* IrCp(CO)2/CH3CH(CH3)OH thermal ALD process for Ir on Ir(111), doses: 10 Pa for 2 s then 100 Pa for 10 s, with 5 s purges: a mean-field microkinetic model on rev-vdW-DF2 (worse than guessing on published processes) (remark: this model missed its lab check; the precursor already loosens a ligand as it lands; the model has no sink for the precursor's carbon, so any that stays limits growth; no growth of Ir, with solid C favoured; that may be false, as this functional puts deposition too far uphill) net Ir growth per cycle (100 °C) 0.00 atoms/nm², net Ir growth per cycle (200 °C) 0.00 atoms/nm², net Ir growth per cycle (300 °C) 0.00 atoms/nm², net Ir growth per cycle (400 °C) 0.00 atoms/nm²
* hydroxylated α-cristobalite SiO2(101) surface with a single-silanol density of 4.9 OH/nm², etch step (*O)3Si(OH) + COF2(g) → (*O)3SiF + COF(OH)(g) (COF2 replacing OH), 1.63 nm² surface cell: r2SCAN+rVV10 length of the new Si-F bond in the product 1.57 Å
* C at the fcc Cu Σ13 (320)[001] symmetric tilt boundary, most energetically favourable site, 1 impurity atom per 0.69 nm²: r2SCAN shortest C-Cu distance from the solute 1.95 Å, Bader charge of the C solute -0.98 e, Voronoi volume of the C solute 8.0 Å³
* otherwise H-saturated Si(110) surface, band of the Si-H stretch of SiH bonded to three Si (2 modes per cell) at the reacting site after the step SiH3Cl(g) → SiH3* + Cl* (at two bonded surface atoms (bare Si and bare Si)), cell area 1.3 nm²: r2SCAN+rVV10 (remark: not checked against measurements; this method's intensities are noisy on Si and Ge, and weak ones by twofold or more; the product may have lower forms) infrared intensity (per cell, field normal to the surface) 12 km/mol
* rutile-type TiO2 with 1 substitutional In on the Ti sublattice and 1 interstitial Li per 8-formula-unit cell, lowest in energy of the configurations sampled, zero-stress P1 structure, undistorted rutile axes a ≤ b, monodomain at 0 K with strain held fixed: LDA (remark: the same calculation in r2SCAN+rVV10 missed its lab check; functionals disagree on how polar it is; the cell is polar, so this may be a frozen ferroelectric's response; undoped rutile TiO2 comes out much too soft) lowest principal static permittivity 81.8, middle principal static permittivity 110, highest principal static permittivity 225
* V_O–2H complex in low-density a-InGaZnO4 (5.24 g/cm³), mean across sites: HSE06 (relaxed in HSE06) + transition-state theory with r2SCAN prefactors (remark: a learned potential made the glass; not checked against measurements) log10 of the lowest-barrier hop's rate per second (charge 0, H moves among the metals, at 100 °C) 2.7, log10 of the lowest-barrier hop's rate per second (charge 0, H moves among the metals, at 250 °C) 5.6, log10 of the lowest-barrier hop's rate per second (charge 0, H moves among the metals, at 400 °C) 7.2
* clean amorphous HfO2 surface, reaction MoO2Cl2 → MoO2Cl* + Cl* (dissociative adsorption), 1.19 nm² supercell: r2SCAN+rVV10 (remark: one patch of a glass that a learned potential made; charges from the smooth valence density) total Bader charge of the atoms that came from the gas (with the products adsorbed) -0.32 e
* one Sc atom on free-standing pristine monolayer 1T-PtSe2, at the transition state for passing through: r2SCAN+rVV10 (remark: the spin state depends on the k-mesh) Hirshfeld moment of Sc 0.04 μB, net spin moment 1 μB
* Al/Ni-terminated NiAl(110) with adsorbed CH3CH(CH3)NH2: detailed balance with unit sticking on optB88-vdW//rev-vdW-DF2 (remark: the same calculation in rev-vdW-DF2 missed its lab check on binding energies) log10 of the desorption rate constant in s⁻¹ (200 °C) 5.0, log10 of the desorption rate constant in s⁻¹ (300 °C) 7.0, log10 of the desorption rate constant in s⁻¹ (400 °C) 8.4
* pristine molybdenum (110) substrate, F atom (bonded to 3 Mo of the surface; one of 2 alike) of reacted MoF6 (split into F4Mo (on Mo) and 2 × F (on Mo)), at a coverage of 0.89/nm²: r2SCAN ΔSCF on r2SCAN+rVV10 geometries (remark: not checked against measurements; other products may be lower) core-level F 1s binding-energy shift (relative to F bonded to Mo in gaseous MoF6, after adding the adsorbate-free surface's work function) -3.86 eV, initial-state part of the F 1s shift (relative to F bonded to Mo in gaseous MoF6, after adding the adsorbate-free surface's work function) -0.95 eV, final-state (screening) part of the F 1s shift (relative to F bonded to Mo in gaseous MoF6, after adding the adsorbate-free surface's work function) -2.91 eV
* gas-phase electron-impact dissociative ionization W(OH)2 + e⁻ → OH⁺ + W(OH) + 2e⁻: r2SCAN-D4//ωB97X-D3(BJ) (remark: not checked against measurements; a ground state's spin is unsure) thermochemical threshold energy at 0 K 18.31 eV
* gaseous Si(NEtMe)(OMe)3, name: (ethylmethylamino)trimethoxysilane: B2GP-PLYP-D3(BJ)//ωB97X-D3(BJ) (remark: not checked against measurements) vertical ionization energy 8.31 eV, adiabatic ionization energy 7.55 eV